We ran GGA-PBEsol on Hg3NbF6 [P-31m] (cell and coordinates from the r²SCAN meta-GGA) (remark: without dispersion, so weakly bound layers or chains may lie too far apart) and found that its ballistic conductance per area (across the (0001) plane) is 0.00478 ×10¹⁵ S/m², its ballistic conductance per area (across the (10-10) plane) is 0.389 ×10¹⁵ S/m², its ballistic conductance per area (across the (11-20) plane) is 0.386 ×10¹⁵ S/m² and its ballistic conductance per area (across the (10-11) plane) is 0.335 ×10¹⁵ S/m².

We ran GGA-PBEsol on Ba7Al4Ge9 [Fmm2] (r²SCAN geometry, c < a < b setting) and found that its ballistic conductance per area (across the (111) plane) is 0.150 ×10¹⁵ S/m².

We ran GGA-PBEsol on LuZnSn2 [P4/nmm] (cell and coordinates from the r²SCAN meta-GGA) and found that its ballistic conductance per area (across the (001) plane) is 0.426 ×10¹⁵ S/m², its ballistic conductance per area (across the (100) plane) is 0.610 ×10¹⁵ S/m², its ballistic conductance per area (across the (110) plane) is 0.566 ×10¹⁵ S/m², its ballistic conductance per area (across the (101) plane) is 0.586 ×10¹⁵ S/m² and its ballistic conductance per area (across the (111) plane) is 0.556 ×10¹⁵ S/m².

When YCo2Si2 [I4/mmm] is calculated with r2SCAN + spin-orbit coupling (remark: not checked against measurements), the ballistic conductance per area (across the (001) plane) is 0.594 ×10¹⁵ S/m², the ballistic conductance per area (across the (100) plane) is 0.438 ×10¹⁵ S/m², the ballistic conductance per area (across the (110) plane) is 0.426 ×10¹⁵ S/m², the ballistic conductance per area (across the (101) plane) is 0.470 ×10¹⁵ S/m², the ballistic conductance per area (across the (111) plane) is 0.451 ×10¹⁵ S/m² and the ballistic conductance per area (mean over all planes) is 0.502 ×10¹⁵ S/m².

We ran LAK on gallium [Cmce] (at the r2SCAN equilibrium geometry, lattice constants ordered a < c < b) and found that its ballistic conductance per area (across the (111) plane) is 0.397 ×10¹⁵ S/m².

We ran LAK on La4Al5Br2 [Cmmm] (r²SCAN geometry, c < a < b setting) and found that its ballistic conductance per area (across the (001) plane) is 0.180 ×10¹⁵ S/m², its ballistic conductance per area (across the (100) plane) is 0.113 ×10¹⁵ S/m², its ballistic conductance per area (across the (010) plane) is 0.118 ×10¹⁵ S/m², its ballistic conductance per area (across the (110) plane) is 0.125 ×10¹⁵ S/m², its ballistic conductance per area (across the (101) plane) is 0.177 ×10¹⁵ S/m² and its ballistic conductance per area (across the (011) plane) is 0.180 ×10¹⁵ S/m².

When A15 Mo3Ge (cell and coordinates from the r²SCAN meta-GGA) is calculated with HSE, the ballistic conductance per area (across the (001) plane) is 0.818 ×10¹⁵ S/m², the ballistic conductance per area (across the (110) plane) is 0.783 ×10¹⁵ S/m² and the ballistic conductance per area (across the (111) plane) is 0.785 ×10¹⁵ S/m².

When HfPtSi [Pnma] (at the r2SCAN equilibrium geometry, lattice constants ordered b < a < c) is calculated with HSE (remark: its Fermi surface is small, so slight doping could change this greatly), the ballistic conductance per area (across the (111) plane) is 0.0493 ×10¹⁵ S/m².

When hcp Re [P63/mmc] is calculated with LAK (remark: not checked against measurements; the lattice has imaginary phonons at 295 K in one or more functionals), the ballistic conductance per area (across the (0001) plane) is 1.46 ×10¹⁵ S/m², the ballistic conductance per area (across the (10-10) plane) is 1.02 ×10¹⁵ S/m², the ballistic conductance per area (across the (11-20) plane) is 1.02 ×10¹⁵ S/m², the ballistic conductance per area (across the (10-11) plane) is 1.13 ×10¹⁵ S/m² and the ballistic conductance per area (mean over all planes) is 1.17 ×10¹⁵ S/m².

When yttrium tetraboride [P4/mbm] (cell and coordinates from the r²SCAN meta-GGA) is calculated with GGA-PBEsol, the ballistic conductance per area (across the (001) plane) is 0.328 ×10¹⁵ S/m², the ballistic conductance per area (across the (100) plane) is 0.205 ×10¹⁵ S/m², the ballistic conductance per area (across the (110) plane) is 0.200 ×10¹⁵ S/m², the ballistic conductance per area (across the (101) plane) is 0.297 ×10¹⁵ S/m² and the ballistic conductance per area (across the (111) plane) is 0.278 ×10¹⁵ S/m².

When LaNiSn [Pnma] (relaxed using the r2SCAN functional, b the shortest axis and a the longest) is calculated with r2SCAN + spin-orbit coupling, the ballistic conductance per area (across the (001) plane) is 0.260 ×10¹⁵ S/m², the ballistic conductance per area (across the (100) plane) is 0.360 ×10¹⁵ S/m², the ballistic conductance per area (across the (010) plane) is 0.344 ×10¹⁵ S/m², the ballistic conductance per area (across the (110) plane) is 0.340 ×10¹⁵ S/m², the ballistic conductance per area (across the (101) plane) is 0.320 ×10¹⁵ S/m² and the ballistic conductance per area (across the (011) plane) is 0.315 ×10¹⁵ S/m².

When Zr5CSb3 [P63/mcm] (cell and coordinates from the r²SCAN meta-GGA) is calculated with r2SCAN + spin-orbit coupling, the ballistic conductance per area (across the (0001) plane) is 0.337 ×10¹⁵ S/m², the ballistic conductance per area (across the (10-10) plane) is 0.218 ×10¹⁵ S/m², the ballistic conductance per area (across the (11-20) plane) is 0.222 ×10¹⁵ S/m² and the ballistic conductance per area (across the (10-11) plane) is 0.302 ×10¹⁵ S/m².